DFT-r2SCAN predicts that SrBi2O6 (P-31m) (remark: without LO-TO splitting) has a top optical phonon of 575 cm-1. DFT-PBEsol predicts that Ca3PbS4 (P4/mmm) (at 2 GPa) has a theoretical smallest direct gap of 0.950 eV. DFT-r2SCAN gives Pb₃SSe₂ (C2/m) a highest zone-centre vibration of the computed cell of 202.4 cm⁻¹. DFT-PBEsol gives Cu₄Hg₂SiGeS₈ (Pm) a longitudinal speed of sound in a polycrystal of 4.689 km/s, a transverse speed of sound in a polycrystal of 2.330 km/s and an elastic Debye temperature of 291.2 K.